Computed values

reaction Ru(C2H5)Cp(CO)2* → RuCp(CO)2* + C2H5* on Ru(10-15) by harmonic transition-state theory on r2SCAN+rVV10//rev-vdW-DF2 (remark: the same calculation in rev-vdW-DF2 missed its lab check on barriers) => base-10 logarithm of the forward reaction rate constant in s⁻¹ at 200 °C 1.6, base-10 logarithm of the forward reaction rate constant in s⁻¹ at 300 °C 3.7, base-10 logarithm of the forward reaction rate constant in s⁻¹ at 400 °C 5.2, common logarithm of the rate constant of the back reaction in s⁻¹ per site, at 300 °C and unit coverages -15.1, log10 of the reaction probability per gas-surface collision at 300 °C 0.0
reaction of adsorbed cyclo[CH(O)CHCHCHCHCH] with adsorbed O to adsorbed cyclo[CCHCH(O)CHCHCH] and OH on Mo(321) by harmonic transition-state theory on RPBE//rev-vdW-DF2 => base-10 logarithm of the per-site forward rate constant in s⁻¹ at 200 °C and unit coverages -3.0, base-10 logarithm of the per-site forward rate constant in s⁻¹ at 300 °C and unit coverages -0.2, base-10 logarithm of the per-site forward rate constant in s⁻¹ at 400 °C and unit coverages 1.8, common logarithm of the rate constant of the back reaction in s⁻¹ per site, at 300 °C and unit coverages 6.4
bond-breaking step that turns adsorbed SiH2I into adsorbed SiH2 plus iodine adatom on Ni/Si-terminated NiSi(111) by harmonic transition-state theory on rev-vdW-DF2 (remark: this method missed its lab check on barriers) => base-10 logarithm of the forward reaction rate constant in s⁻¹ at 200 °C 10.8, base-10 logarithm of the forward reaction rate constant in s⁻¹ at 300 °C 11.1, base-10 logarithm of the forward reaction rate constant in s⁻¹ at 400 °C 11.4, common logarithm of the rate constant of the back reaction in s⁻¹ per site, at 300 °C and unit coverages 6.5
bond-breaking step that turns adsorbed SiF4 into adsorbed SiF3 plus fluorine adatom on Co/Si-terminated CoSi(100) by harmonic transition-state theory on optB88-vdW//rev-vdW-DF2 (remark: the same calculation in rev-vdW-DF2 missed its lab check on barriers; DFT didn't follow the whole path) => base-10 logarithm of the forward reaction rate constant in s⁻¹ at 200 °C 2.9, base-10 logarithm of the forward reaction rate constant in s⁻¹ at 300 °C 4.4, base-10 logarithm of the forward reaction rate constant in s⁻¹ at 400 °C 5.5, common logarithm of the rate constant of the back reaction in s⁻¹ per site, at 300 °C and unit coverages -0.8, log10 of the reaction probability per gas-surface collision at 300 °C -8.0
*CH3CH2O → *CH3CHO + *H over Ir(111) by harmonic transition-state theory on optB88-vdW//rev-vdW-DF2 (remark: the same calculation in rev-vdW-DF2 missed its lab check on barriers) => base-10 logarithm of the forward reaction rate constant in s⁻¹ at 200 °C 12.0, base-10 logarithm of the forward reaction rate constant in s⁻¹ at 300 °C 12.2, base-10 logarithm of the forward reaction rate constant in s⁻¹ at 400 °C 12.3, common logarithm of the rate constant of the back reaction in s⁻¹ per site, at 300 °C and unit coverages 9.1
elementary step MoNF3* → MoF3* + N* over Mo/N-terminated β-Mo2N(001) by harmonic transition-state theory on RPBE//rev-vdW-DF2 => base-10 logarithm of the forward reaction rate constant in s⁻¹ at 200 °C -7.7, base-10 logarithm of the forward reaction rate constant in s⁻¹ at 300 °C -3.9, base-10 logarithm of the forward reaction rate constant in s⁻¹ at 400 °C -1.2, common logarithm of the rate constant of the back reaction in s⁻¹ per site, at 300 °C and unit coverages 0.2
Al(N(CH3)2)3* → Al(N(CH3)2)2* + N(CH3)2* on the Al/Sc-terminated Al3Sc(111) surface by harmonic transition-state theory on rev-vdW-DF2 (remark: this method missed its lab check on barriers) => base-10 logarithm of the forward reaction rate constant in s⁻¹ at 200 °C 7.8, base-10 logarithm of the forward reaction rate constant in s⁻¹ at 300 °C 8.6, base-10 logarithm of the forward reaction rate constant in s⁻¹ at 400 °C 9.3, common logarithm of the rate constant of the back reaction in s⁻¹ per site, at 300 °C and unit coverages 7.9, log10 of the reaction probability per gas-surface collision at 300 °C 0.0
CH3CNC + O → CH2CNC + OH reaction with all species adsorbed on Rh(111) by harmonic transition-state theory on rev-vdW-DF2 (remark: this method missed its lab check on barriers) => base-10 logarithm of the per-site forward rate constant in s⁻¹ at 200 °C and unit coverages 1.9, base-10 logarithm of the per-site forward rate constant in s⁻¹ at 300 °C and unit coverages 3.6, base-10 logarithm of the per-site forward rate constant in s⁻¹ at 400 °C and unit coverages 4.9, common logarithm of the rate constant of the back reaction in s⁻¹ per site, at 300 °C and unit coverages 6.3
TaNBr2* → TaNBr* + Br* on the N-terminated ε-TaN(10-11) surface by harmonic transition-state theory on optB88-vdW//rev-vdW-DF2 (remark: the same calculation in rev-vdW-DF2 missed its lab check on barriers) => base-10 logarithm of the forward reaction rate constant in s⁻¹ at 200 °C 8.3, base-10 logarithm of the forward reaction rate constant in s⁻¹ at 300 °C 9.0, base-10 logarithm of the forward reaction rate constant in s⁻¹ at 400 °C 9.5, common logarithm of the rate constant of the back reaction in s⁻¹ per site, at 300 °C and unit coverages 8.1
CH2CNCH2(ads) → CH2NC(ads) + CH2(ads) on CoSi2(111) with Si termination by harmonic transition-state theory on RPBE//rev-vdW-DF2 => base-10 logarithm of the forward reaction rate constant in s⁻¹ at 200 °C 6.9, base-10 logarithm of the forward reaction rate constant in s⁻¹ at 300 °C 8.0, base-10 logarithm of the forward reaction rate constant in s⁻¹ at 400 °C 8.8, common logarithm of the rate constant of the back reaction in s⁻¹ per site, at 300 °C and unit coverages 6.9
the reaction TiBr2* → TiBr* + Br* on Al-terminated γ-TiAl(110) by harmonic transition-state theory on optB88-vdW//rev-vdW-DF2 (remark: the same calculation in rev-vdW-DF2 missed its lab check on barriers) => base-10 logarithm of the forward reaction rate constant in s⁻¹ at 200 °C 3.9, base-10 logarithm of the forward reaction rate constant in s⁻¹ at 300 °C 5.3, base-10 logarithm of the forward reaction rate constant in s⁻¹ at 400 °C 6.4, common logarithm of the rate constant of the back reaction in s⁻¹ per site, at 300 °C and unit coverages 11.5
the reaction CH3N* → CH2N* + H* on Si-terminated NiSi2(111) by harmonic transition-state theory on rev-vdW-DF2 (remark: this method missed its lab check on barriers) => base-10 logarithm of the forward reaction rate constant in s⁻¹ at 200 °C 8.6, base-10 logarithm of the forward reaction rate constant in s⁻¹ at 300 °C 9.3, base-10 logarithm of the forward reaction rate constant in s⁻¹ at 400 °C 9.9, common logarithm of the rate constant of the back reaction in s⁻¹ per site, at 300 °C and unit coverages 7.4